Q: What does HSE06 give for triclinic CeAgH₂Br₈ (P-1, triclinic)?
A: The computed lowest direct bandgap is 1.16 eV.

Task: estimate the r2SCAN result for tetragonal CsTcO₄.
Answer: average QTAIM charge of Cs 0.93 e, average QTAIM charge of Tc 2.59 e and average QTAIM charge of O -0.88 e

Q: What does r2SCAN give for tetragonal Hf-Au-In compound HfAuIn₂ (P4/mmm, tetragonal)?
A: The n(Hf 5d) per atom summed over filled states is 3.3, the EF-referenced center of mass of the occupied Hf 5d partial DOS is -2.23 eV, the n(Au 5d) per atom summed over filled states is 9.6, the EF-referenced center of mass of the occupied Au 5d partial DOS is -4.96 eV, the n(In 5s) per atom summed over filled states is 1.1 and the EF-referenced center of mass of the occupied In 5s partial DOS is -6.19 eV.

Task: estimate the r2SCAN result for tetragonal Ba₃SrAm₂Ir₂O₁₂ (P-4, tetragonal).
Answer: N(EF) 0.28 per eV per atom

Q: What does r2SCAN give for Ta2Cr3Ge (P63/mmc)?
A: The optical reflectivity R at 450 nm is 56 %, the optical reflectivity R at 550 nm is 58 %, the optical reflectivity R at 633 nm is 60 % and the optical reflectivity R at 650 nm is 60 %.

Task: estimate the r2SCAN+rVV10 result for monoclinic cesium praseodymium neodymium telluride (Cs₃PrNd₂Te₆) (C2/m, monoclinic).
Answer: V/N 41.3 Å3/atom

Q: What does r2SCAN give for monoclinic Cu₃MnSe₂S₂ (C2, monoclinic)?
A: The V/N is 19.4 Å3/atom.

Q: What does r2SCAN+U give for monoclinic MnSiF₆ (P2₁/c, monoclinic)?
A: The effective electron mass in the b direction is 0.58 m_e, the me* (⊥ bc) is 0.59 m_e and the conduction-band effective mass along c is 0.60 m_e.

Task: estimate the r2SCAN shifted to the HSE06 gap result for monoclinic Na₆Ge₂S₇ (C2/c, monoclinic).
Answer: long-wavelength refractive index 2.01, electronic dielectric constant 4.05, n(589 nm) 2.09, birefringence in the long-wavelength limit 0.021, birefringence (λ = 589 nm) 0.018 and constringence 18

Q: What does r2SCAN+U shifted to the HSE06 gap give for monoclinic Fe₆O₅F₇ (C2, monoclinic)?
A: The long-wavelength refractive index is 2.01, the electronic dielectric constant is 4.04, the n(589 nm) is 2.08, the birefringence in the long-wavelength limit is 0.254, the birefringence (λ = 589 nm) is 0.294 and the direct-transition absorption onset at α = 1 × 10⁴ cm⁻¹ is 1.66 eV.

Task: estimate the r2SCAN with spin–orbit coupling result for rhombohedral sodium thallium cobalt oxide (Na₃Tl₃CoO₈) (R-3m, rhombohedral).
Answer: magnetocrystalline anisotropy energy per unit volume -0.061 MJ/m³, E_MCA -0.077 meV per magnetic atom and spin-only saturation magnetization μ₀M_s 0.06 T

Q: What does r2SCAN+rVV10 give for triclinic C₁₄H₂₂CoN₄O₁₂ (P-1, triclinic)?
A: The average QTAIM charge of N is -1.32 e, the average QTAIM charge of H is 0.36 e, the average QTAIM charge of Co is 1.43 e, the average QTAIM charge of C is 0.78 e and the average QTAIM charge of O is -1.25 e.

Task: estimate the r2SCAN result for tetragonal cerium iridium aluminum silicide (CeIrAl₄Si₂) (P4/mmm, tetragonal).
Answer: B0 108 GPa

Q: What does r2SCAN+U give for monoclinic strontium nickel fluoride (SrNiF₄) (P2₁/c, monoclinic)?
A: The conduction-band effective mass along c is 10 m_e and the effective electron mass in the b direction is 33 m_e.

Task: estimate the r2SCAN result for tetragonal Ni-Cu-Al compound Ni₅CuAl₂ (I4/mmm, tetragonal).
Answer: shear elastic modulus 94.0 GPa, tensile modulus 243 GPa, Poisson's ratio (μ) 0.29, density ρ 7.70 g/cm³, K 197 GPa and elastic anisotropy (universal index) 1.6

Q: What does r2SCAN give for tetragonal Ba-Au-Ga-Bi compound Ba₂Au₄Ga₃Bi (P-4m2, tetragonal)?
A: The interband imaginary permittivity ε″ at 0.5 eV is 95, the interband imaginary permittivity ε″ at 0.75 eV is 56, the interband imaginary permittivity ε″ at 1 eV is 33, the interband imaginary permittivity ε″ at 1.25 eV is 26, the interband imaginary permittivity ε″ at 1.5 eV is 23 and the interband imaginary permittivity ε″ at 2 eV is 19.

Task: estimate the HSE06 result for monoclinic scandium chloride (Sc₂Cl₃) (C2/m, monoclinic).
Answer: computed lowest direct bandgap 1.26 eV and computed energy gap including spin-orbit interaction 1.21 eV

Q: What does r2SCAN+U give for orthorhombic SrCeO₂Br (Cmc2₁, orthorhombic)?
A: The magnetic moment on the cerium atom is 0.91 μ_B.

Q: What does r2SCAN+U give for monoclinic rubidium thallium molybdenum fluoride (RbTl₂MoF₆) (P2₁/c, monoclinic)?
A: The computed bandgap energy is 3.09 eV.

Q: What does r2SCAN give for hexagonal Pd₆Sb₂P (P-62m, hexagonal)?
A: The real relative permittivity (n² − k²) at 633 nm is -3.6 and the imaginary dielectric function ε2(633 nm) is 22.

Q: What does r2SCAN+rVV10 give for Ra3Sc2S6 (I4/mmm)?
A: The ab-plane hole mass is 0.48 m_e.

Q: What does r2SCAN give for tetragonal Y-Ru-Ag compound Y₄Ru₃Ag (P4/mmm, tetragonal)?
A: The Y–Ru nearest-neighbor distance is 2.94 Å and the Y–Ag nearest-neighbor distance is 3.02 Å.

Q: What does r2SCAN give for hexagonal Hf-Ru-Al compound Hf₆RuAl₂ (P-62m, hexagonal)?
A: The E_f is -0.38 eV per atom.

Task: estimate the r2SCAN result for Ba3BiTe2O9 (P-3m1).
Answer: Te–O nearest-neighbor distance 2.03 Å, Bi–O nearest-neighbor distance 2.30 Å and Ba–O nearest-neighbor distance 2.99 Å